DFT results

In$_\text{Si}$ in 4H-silicon carbide (4H polytype, hexagonal (h) Si site, charge -1, no free-carrier scattering, 1e20 defects/cm³, 300 K, relaxation-time approximation) was studied in HSE06 (partly with r2SCAN force constants) + T-matrix and Boltzmann transport (remark: the same calculation in r2SCAN missed its lab check on dopants that give free carriers; the defect's scattering is probably a little low; from a small supercell, whose images affect the defect strongly), where its 50% accumulation frequency of the lattice thermal conductivity equals 2.6 THz and its phonon mean free path ℓ at which the normalised accumulated κ is 50% equals 1000 nm.

Mo$_\text{Al}$ in α-alumina (neutral, 3 unpaired electrons, 1e20 defects/cm³, 300 K, relaxation-time approximation) was studied in r2SCAN + T-matrix and Boltzmann transport (remark: this method missed its lab check; leaves out scattering by the defect's spin or reorientation), where its 50% accumulation frequency of the lattice thermal conductivity equals 4.1 THz and its phonon mean free path ℓ at which the normalised accumulated κ is 50% equals 47 nm.

Within PBEsol (partly with r2SCAN force constants) + T-matrix and Boltzmann transport, Ta$_\text{Zn}$ in wurtzite zinc oxide (No. 186) (charge +3, no free-carrier scattering, 1e20 defects/cm³, 300 K, relaxation-time approximation) (remark: the same calculation in r2SCAN missed its lab check on dopants that give free carriers; the defect's scattering is probably a little low) is found to have a 50% accumulation frequency of the lattice thermal conductivity of 1.9 THz and a phonon mean free path ℓ at which the normalised accumulated κ is 50% of 45 nm.

H$_\text{i}$ in β-gallium oxide (charge +1, no free-carrier scattering, 1e20 defects/cm³, 300 K, relaxation-time approximation) was studied in r2SCAN + T-matrix and Boltzmann transport (remark: this method missed its lab check on dopants that give free carriers; the defect's scattering is probably a little low), where its 50% accumulation frequency of the lattice thermal conductivity equals 2.2 THz and its phonon mean free path ℓ at which the normalised accumulated κ is 50% equals 86 nm.